the decomposition of *IrH(PF3)4 to *IrH(PF3)3 and *PF3 on CO-modified Ir(111) (CO coverage 5.6 nm⁻²) (in-plane cell area 1.61 nm²) was studied in harmonic transition-state theory on RPBE//rev-vdW-DF2 (remark: no saddle was found on the path), where its log10 of the backward rate constant in site⁻¹ s⁻¹ at 300 °C and unit coverages equals -15.8 and its log10(reaction probability per collision from the gas) at 300 °C, site blocking by the layer ignored equals -35.4.